DFT results

CaRhN (P42/mmc) was studied in SCAN+rVV10, where its mean density of states in a window of roughly ±0.2 eV centred on EF equals 0.418 states/eV per atom.